Computed values

Crystal, Method, Remark, Cahill–Pohl κ_min at room temperature [W/(m K)], Cahill-Pohl minimum thermal conductivity at high temperature [W/(m K)], P-wave velocity VP [km/s], Shear-wave velocity VS [km/s]
a-Ti-Hf-Nb-Si-O (cation ratio Ti:Hf:Nb:Si = 64:14:13:9), r2SCAN+rVV10, a learned potential made the glass, 1.1, 1.3, 5.97, 3.13
a-Si35.9Mg4.9O24.3N34.9, r2SCAN+rVV10, a learned potential made the glass, 1.5, 2.0, 8.78, 4.97
amorphous antimony-selenium (6 at.% Sb and 94 at.% Se), r2SCAN+rVV10, a learned potential made the glass; its conductivities tend to be high, 0.24, 0.24, 2.04, 1.10
"amorphous indium-germanium-selenium (18 at.% In, 28 at.% Ge and 54 at.% Se)", r2SCAN+rVV10, a learned potential made the glass; its conductivities tend to be high, 0.36, 0.37, 2.86, 1.55